Calculated properties

AuCuHgS₄Sn in I4̄ by PBEsol -> ΔE_f -0.2 eV atom⁻¹
As₅Au₃In₂ in R3m by HISS -> atomic volume 25 Å3/atom
BHfRu₃ in Pm3̄m by rev-vdW-DF2 -> computed band gap E_g 0.0 eV
Mo₂TaTi in C2/m, constrained to the TaWMo₂ lattice by optB88-vdW -> DOS near E_F (about ±0.2 eV) 1.208 states/eV per atom, average Fermi velocity 4.337 10⁵ m/s
Sn3SeS5 in P3m1, -0.75% biaxial strain in the (0001) plane by vdW-DF-cx -> computed minimum direct band gap 1.286 eV
GeNbP in P4/nmm by PBEsol -> softest optical mode frequency at q = 0 (negative if unstable) 107.3 cm⁻¹
AlLaNi₃Zn in P2/m by r2SCAN+SOC -> DOS near E_F (about ±0.2 eV) 0.706 states/eV per atom
C₃W₄ in Cmmm by vdW-DF-cx -> computed band gap E_g 0.0 eV
Heusler Au₂InZr by AM05 -> DOS near E_F (about ±0.2 eV) 0.344 states/eV per atom
O₆Pd₂RaSr in P3m1 by MS1 -> atomic volume 15 Å3/atom
CsInSe2 in I-4m2 by DD-r2SCANH -> computed minimum direct band gap 2.515 eV
CaLa₂RhSr in P4/mmm by HSE06 -> ΔE_f -0.4 eV atom⁻¹
In₂O₃ in R3̄, +1.5% shear deformation between [112̄0] and [11̄00] by r2SCAN -> softest optical mode frequency at q = 0 (negative if unstable) 111.8 cm⁻¹, one-third of the trace of the high-frequency dielectric tensor 4.253, static refractive index n(0) averaged over directions 2.062 [lab value: unstrained In2O3 (Ia-3): electronic permittivity = 4.5, refractive index = 1.95 (at 1250 nm)]
HgBe4S5 in I-4m2 by r2SCAN (remark: without LO-TO splitting) -> maximum zone-center phonon frequency (no LO-TO splitting) 638 cm⁻¹
C₂P₂TiV₃ in P3m1 by PBEsol -> compression modulus 233 GPa
AlMnOs in P4/nmm, -1% uniaxial strain parallel to [100] by PBEsol (remark: without LO-TO splitting) -> maximum zone-center phonon frequency (no LO-TO splitting) 383 cm⁻¹
Al₂O₅Zn₂ in Ima2 by PBEsol -> ΔE_f -2.3 eV atom⁻¹
Hf₆O in P3̄1m by PBEsol -> softest optical mode frequency at q = 0 (negative if unstable) 83.85 cm⁻¹
RuTi₂Zr₂ in R3̄m by SCAN+rVV10 -> atomic volume 18 Å3/atom
AuIn₂ in P4/mmm by LAK -> DOS near E_F (about ±0.2 eV) 0.413 states/eV per atom
BaCd₄La in F4̄3m by PBEsol -> compression modulus 46 GPa
CoMo₃ in Immm, +1% uniaxial strain parallel to [001] by r2SCAN -> softest optical mode frequency at q = 0 (negative if unstable) 153.1 cm⁻¹
Al₂BP₃ in I4̄m2 by PBEsol -> atomic volume 17 Å3/atom
KLiTe₂Zn in P3m1 by PET-OMAD-S+D3(BJ) (machine-learned potential) -> ΔE_f -0.8 eV atom⁻¹
MgSSeZn in P4̄m2, +2% (001) biaxial strain by r2SCAN -> computed minimum direct band gap 2.627 eV
NTi, -2% (111) biaxial strain by LDA (remark: without LO-TO splitting) -> maximum zone-center phonon frequency (no LO-TO splitting) 584 cm⁻¹
TaRuN in P4/nmm by PBEsol -> compression modulus 320 GPa
InLiS in Cmcm by HSE06 -> atomic volume 23 Å3/atom
Nb₄SSe₃ in P6̄m2 by PBEsol -> elastic stiffness constant C33 305.9 GPa, elastic stiffness constant C44 122.8 GPa, highest Gamma-point phonon wavenumber of the calculated cell 377.0 cm⁻¹, mixing enthalpy with respect to P6̄m2 NbS and P6̄m2 NbSe -17.39 meV/atom, Poisson's ratio from the Hill-averaged bulk and shear moduli 0.264, polycrystalline P-wave velocity 5.981 km s⁻¹
NbNi₈V₃ in Immm by PBEsol (remark: doubtful: it relaxed to a cell whose proportions differ from the given one's by over 8%) -> compression modulus 229 GPa
TiAl3-type Pd₃V, +2% (001) biaxial strain, out-of-plane dimension fixed by AM05+SOC -> DOS near E_F (about ±0.2 eV) 0.906 states/eV per atom, maximum spin magnetic moment on a single atom 0.611 μ_B, magnitude of the largest atomic orbital magnetic moment 0.008 μ_B
MnSi₂ in P6₄22 by optPBE-vdW -> total magnetic moment per atom 0.3 μB/atom